Simulation summary

HgZn₃Se₄ (space group P4̄3m)
functional: the study of doping limits (r2SCAN, against HSE06's band edges)
p-type doping limit above the valence-band top: -0.24 eV
n-type doping limit below the conduction-band bottom: -0.06 eV

MnZn₈ (space group C2/m)
functional: DFT-r2SCAN
density: 6.92 g/cm³
energy above competing phases: 126 meV/atom
cohesive energy: 1.59 eV/atom
states at Fermi level: 0.35 per eV per atom

KNd₂CuS₄ (space group Cmcm)
functional: r2SCAN+rVV10
depth of the self-trapped hole's level: 0.34 eV
hole self-trapping energy: 0.03 eV

Sc₆GeTe₅ (space group C2/m), (101̄) slab
functional: r2SCAN+rVV10
work function: 3.49 eV

AgIn₂SbTe₂ (space group Cm)
functional: a search for surface states (r2SCAN)
remark: may differ on a face or cut of like energy; a narrow gap among heavy atoms, without spin-orbit coupling
calculated part of the gap that surface states fill: 0.00 eV
calculated reach of filled surface states into the gap: 0.00 eV
calculated reach of empty surface states into the gap: 0.00 eV

PbBi2Nb2O9 (space group Cmc21)
functional: DFT-r2SCAN
depth of the self-trapped hole's level: 1.26 eV
hole self-trapping energy: 0.43 eV

Ti₂NbAl (space group Cmcm), (110) slab
functional: DFT-r2SCAN
remark: on (110), O next to Ti, H to Nb and Ti
energy of H2O's fragments side by side in r2SCAN: -2.62 eV

Ti₆PtSb (space group Pm3̄), (321) slab
functional: DFT-PBEsol
surface energy: 2.18 J/m²